Y3UBi4 [Pm-3m, No. 221]
functional: r2SCAN
volume per atom: 32.3 Å³ per atom

CrMoB2 [Amm2, No. 38]
functional: PET-OMat-S (machine-learned potential)
volume per atom: 9.4 Å³ per atom